Computed values

rhombohedral Ca2Ir3O8 (calcium iridium oxide) (R-3m), neutral vacancy on the Ir sublattice, 26-atom cell, chemical potentials of the pure elements by PET-OMat-S (machine-learned potential) -> defect formation enthalpy ΔHf 2.01 eV
Ti5Te4 (I4/m), Ce substituting for Ti (12-fold site), 1 in 15 by PBEsol -> density of electronic states g(E) within roughly 0.4 eV on either side of the Fermi level 0.856 states/eV per atom
tetragonal Sc2CoSi2 (scandium cobalt silicide) (P4/mbm) by r²SCAN -> unit cell dimension a 6.138 Å, unit cell dimension c 4.183 Å
cubic SrPdSi (strontium palladium silicide) (P213), Ag replacing Pd, 1 in every 16 substituted by r2SCAN+SOC (remark: doubtful: it includes the strain energy of another functional's geometry) -> energy of substitution 1.46 eV
InGa2AlP4 (Amm2), neutral P-on-Ga antisite (site 1 of 2), 32-atom cell, from the pure elements by HSE06 (remark: doubtful: it includes the strain energy of another functional's geometry) -> defect formation enthalpy ΔHf 3.15 eV
tetragonal Hf-Fe-Al compound HfFe2Al (P4/mmm), Zr replacing Hf, 12.5% Zr doping by PBEsol+DMFT (remark: doubtful: the result may owe much to the strain of another method's geometry) -> max. long-lived d moment (PM state) 0.548 μ_B, largest instantaneous d-shell magnetic moment 1.759 μ_B
rhombohedral Rb2PbSnF6 (rubidium lead tin fluoride) (R3), S replacing F (next to 1 Sn), 1 in every 24 substituted by HSE06 (remark: doubtful: a missing or small moment may come from starting with too little spin, or none) -> energy of substitution 4.00 eV
SbSe2, Te replacing Se (3-fold site) in a sheet, 1 in every 48 substituted by PBEsol -> electron affinity 4.06 eV
rhombohedral RbLi2YCl6 (rubidium lithium yttrium chloride) (R-3), neutral vacancy on the Cl sublattice, 40 atoms/cell by WC -> net spin magnetic moment per cell 1 μ_B, largest atomic spin magnetic moment 0.498 μ_B
tetragonal Mn-Rh-In compound MnRh5In4 (P4/mmm), (110) surface, 4.5 Å thin film by HSE06 -> calculated band gap 0.00 eV
triclinic In3Ga2Al2As7 (indium gallium aluminum arsenide) (P1), neutral vacancy on the Ga sublattice (site 1 of 2), 28 atoms/cell by r²SCAN -> mean radial shift ⟨Δr⟩ of the defect's first neighbours (negative if inward) -0.142 Å, maximum host-atom displacement 0.178 Å
In2S3 (Cm) by mTASK -> conduction-band effective mass 0.46 m_e
monoclinic Pt-Au-Zn compound Pt2AuZn6 (C2/m), (010) surface, 5.7 Å thin film by HSE12s -> calculated band gap 0.00 eV
tetragonal Ti-Cr-Co compound Ti2CrCo (P4/mmm), neutral vacancy on the Ti sublattice, 32-atom cell, chemical potentials of the pure elements by PBEsol -> defect formation enthalpy ΔHf 4.04 eV
rhombohedral Hf2WTiC4 (hafnium tungsten titanium carbide) (R3m), (11-20) surface, 4.7 Å thin film by r2SCAN+SOC -> work function φ 3.90 eV
AgCu2I4 (I-4), Br substituting for I, 1 in 20 by GFN1-xTB (tight binding) -> density of electronic states g(E) within roughly 0.4 eV on either side of the Fermi level 1.496 states/eV per atom
Ag2HgSnSe2Te2 (Fmm2), Cd substituting for Hg, 1 in 4 by r2SCAN+rVV10 (remark: doubtful: it includes the strain energy of another functional's geometry) -> energy of substitution -0.81 eV
tetragonal AlB4N5 (I-4), neutral vacancy on the N sublattice (3-fold site), 30 atoms/cell by GW (G₀W₀@r2SCAN) -> calculated largest gap near EF 2.123 eV, calculated E_gap (HOMO-LUMO) 1.980 eV
orthorhombic ordered Cd0.5Zn0.5S (Pmn21), (100) surface, 5.9 Å thin film by HSE06 -> average distance from each atom to its closest neighbor 2.339 Å, extent of the slab's atomic coordinates along the surface normal 4.346 Å, shortest interatomic distance 2.257 Å
hexagonal Nb3MoN4 (niobium molybdenum nitride) (P-6m2), neutral vacancy on the N sublattice (next to 3 Mo and 3 Nb), 32 atoms/cell by r²SCAN -> density of electronic states g(E) within roughly 0.4 eV on either side of the Fermi level 0.332 states/eV per atom
cubic Cr3Ge (chromium germanide) (Pm-3n) by HSE06 -> density of electronic states g(E) within roughly 0.4 eV on either side of the Fermi level 0.522 states/eV per atom
rhombohedral ThNF (thorium nitride fluoride) (R-3m), Zr replacing Th, 1 in every 8 substituted by HSE06 -> unit cell dimension a 3.962 Å, unit cell dimension c 20.37 Å, average bond length at the dopant site (8 nearest neighbors) 2.564 Å, relative change in volume per atom -1.431 %
hexagonal ZnNb4C2P (P-6m2), Au replacing Zn, 1 in every 4 substituted by SevenNet-l3i5 (machine-learned potential) -> energy of substitution 0.01 eV
trigonal TaNb2N3 (tantalum niobium nitride) (P-3m1), neutral vacancy on the N sublattice (site 2 of 4), 48 atoms/cell by HSE06 -> density of electronic states g(E) within roughly 0.4 eV on either side of the Fermi level 0.151 states/eV per atom